First-principles data

We ran r2SCAN ΔSCF on r2SCAN+rVV10 geometries on an N atom (in C6H20HfLaN3O2; bonded to 2 C, Hf and La) of the adsorbed product of the step La-O-H* + Hf(NMe2)4 → La-O-Hf(NMe2)3* + HNMe2 (earlier: LaCp3 binds at O-H and loses Cp as CpH, then H2O replaces the grafted group's Cp with OH, releasing CpH (twice)) on α-cristobalite SiO₂(101) with 4.9 Q³ silanols/nm² (coverage 0.61 per nm²) (remark: not checked against measurements; the product may have lower forms) and found that its N 1s BE shift from N attached to 2 C and one Hf in TDMAHf vapor is 0.87 eV, its nitrogen 1s chemical shift (initial-state part, relative to nitrogen bonded to 2 C and Hf in TDMAH vapour) is 1.39 eV and its core-hole screening contribution to the N 1s core-level shift with respect to N bound to 2 C and Hf in gas-phase TDMAH is -0.52 eV.

When the V_Si-F_O complex in disilicon dinitride oxide (Cmc2₁) (charge -3, atom: N with 2 Si at 1.61 Å, 1.9 Å from the defect) is calculated with PBEsol ΔSCF on r2SCAN geometries (remark: such values missed their lab check), the ΔBE(N 1s) vs. defect-free bulk is -4.54 eV.

We ran HSE06 ΔSCF on an N atom (bonded to 1 H at 1.02 Å and 3 Ga at 1.96 to 1.98 Å; 1.0 Å into the Al0.25Ga0.75N from the interface at the N face (000-1) of Al0.25Ga0.75N) in a stack of Al2O3 on Al0.25Ga0.75N(0001) (remark: atoms' shifts narrowly missed their lab check; one small model of the interface; the glass has partly ordered) and found that its ΔBE(N 1s) vs. the Al₀.₂₅Ga₀.₇₅N interior mean is 1.02 eV.

We ran PBEsol ΔSCF on r2SCAN geometries on an N atom (bonded to 5 Ti at 2.02 to 2.13 Å; 2.7 Å from the defect's centre; 2.3 Å into the electrode from the electrode's outer plane) at Si on Ti's site (0.4 Å outside the electrode's outer plane) in a stack of monoclinic HfO2(010) between TiN(001) electrodes with 3.7 more O per nm² (remark: atoms' shifts narrowly missed their lab check; one small model of the interface) and found that its N 1s core-level shift relative to the same atom in the defect-free structure is -0.50 eV, its initial-state part of the defect-induced N 1s BE shift (same atom, with vs. without the defect) is -0.45 eV and its contribution of final-state screening to the nitrogen 1s XPS shift compared with the same atom without the defect is -0.05 eV.

We ran PBEsol ΔSCF on r2SCAN geometries on an N atom (bonded to 6 Ti at 2.13 to 2.16 Å; 3.0 Å from the defect's centre; 3.5 Å into the electrode from the electrode's outer plane that the polarization points towards) at an N vacancy (3.5 Å into the electrode from the electrode's outer plane that the polarization points towards) in a stack of orthorhombic Hf₀.₅Zr₀.₅O₂ sandwiched between two TiN(111) electrodes (remark: atoms' shifts narrowly missed their lab check; one small model of the interface; the stack's own moments are left out) and found that its N 1s core-level shift relative to the same atom in the defect-free structure is 0.07 eV, its initial-state part of the defect-induced N 1s BE shift (same atom, with vs. without the defect) is 0.05 eV and its contribution of final-state screening to the nitrogen 1s XPS shift compared with the same atom without the defect is 0.02 eV.

When the Fᵢ-Fᵢ complex in wurtzite gallium(III) nitride (P6₃mc) (charge -2, atom: N with 4 Ga at 1.87 to 2.05 Å, 2.5 Å from the defect) is calculated with HSE06 ΔSCF on r2SCAN geometries (remark: such values missed their lab check), the ΔBE(N 1s) vs. defect-free bulk is -2.36 eV.

We ran HSE06 ΔSCF on r2SCAN+rVV10 geometries on an N atom (in C6H18N3Si; bonded to 2 C and Si, and to Zn of the surface) of reacted SiH(NMe2)3 (split into C6H18N3Si (on O and Zn) and H (on Ga)) on bare amorphous InGaZnO4 (coverage 0.86 per nm²) (remark: not checked against measurements; one small patch, and a learned potential made the glass; other products may be lower) and found that its E_B(N 1s) − E_B(N 1s, N bonded to 2 C and Si in gas-phase SiH(NMe2)3) is 1.59 eV.

When an N atom (bonded to 2 C and Si) of intact adsorbed SiMe3(NEt2) on Ru(0001), with a quarter layer of O in hcp hollows (2×2) (coverage 0.99 per nm²) is calculated with PBEsol ΔSCF on r2SCAN+rVV10 geometries (remark: not checked against measurements; the hole is probably overscreened in this small cell), the core-level N 1s binding-energy shift (relative to N bonded to 2 C and Si in gaseous SiMe3(NEt2), after adding the adsorbate-free surface's work function) is -0.12 eV.